MACE-MPA-0 (machine-learned potential) run on ScCo2Ga3 (Cmcm) finished: E_form = -0.42 eV per atom
r²SCAN run on orthorhombic Hf2ZrO (#52) finished: average volume per atom = 17.5 Å3/atom
r²SCAN run on orthorhombic Sc7Rh2Se2(010) slab (#44), 14.0 Å thick finished: workfunction = 3.77 eV
r²SCAN+rVV10 run on monoclinic Cs2Cu2CrTe4 (#12) finished: average volume per atom = 29.7 Å3/atom
HSE run on monoclinic Mg2V2O7(110) slab (#12), 15.1 Å thick finished: calculated lowest direct bandgap = 4.501 eV
GGA-PBEsol run on trigonal CoPtF6 (#163), chromium on the cobalt site (Cr_{Co}), 25% Cr-doped finished: calculated maximum bandgap in the neighbourhood of the Fermi energy = 0.330 eV, calculated E_LUMO − E_HOMO = 0.000 eV
GGA-PBEsol run on orthorhombic TaNbCo (#69) finished: calculated band gap = 0.00 eV
vdW-DF3-opt2 run on trigonal Sc2HfIr2 (#164) finished: calculated band gap = 0.00 eV
optB88-vdW run on monoclinic ordered MoSe1.5Te0.5 (#12), two-dimensional (2D) nanosheet, 1-layer slab finished: E_form = -0.44 eV per atom
GGA-PBEsol run on orthorhombic In2Ga2SeS3 (#42) finished: calculated band gap = 0.00 eV
GGA-PBEsol run on tetragonal CaLa4Te5 (#87), iodine on the tellurium site (I_{Te}) (next to 1 Ca and 5 La), 1 of 15 replaced finished: energy of substitution = 0.75 eV
r²SCAN run on cubic TiMn2Sb (#225) (remark: doubtful) finished: C12 = 95.87 GPa, C44 = 76.73 GPa, maximum local spin moment = 3.458 μ_B, ν_H = 0.358, v_L (polycrystal) = 4.432 km/s, transverse wave speed c_T in a polycrystalline solid = 2.083 km/s